Calculated properties

biaxially strained H-covered Si(001)-(2×1), ε = +1.5%, reaction GeH4(g) + H* → GeH3* + H2(g) (exchange with a surface group; the molecule's Ge atom gives one of its own H atoms to the leaving group, and takes the surface's) at a surface Si atom, 2.44 nm² surface cell by ωB97M-V//r2SCAN+rVV10 with a CCSD(T) cluster correction (remark: not checked against measurements; a lower path may exist) => activation barrier (from the adsorbed state) 2.31 eV, transition-state energy (relative to the separated reactants) 2.04 eV, reverse barrier (from the adsorbed products) 2.38 eV, overall barrier (largest rise from any state to a later one, desorption included) 2.31 eV
(43-74) twin boundary of TaN in its WC-type structure by DFT-r2SCAN (remark: a lower structure may exist) => shortest N-N distance 2.70 Å, shortest N-Ta distance 1.94 Å, shortest Ta-Ta distance 2.70 Å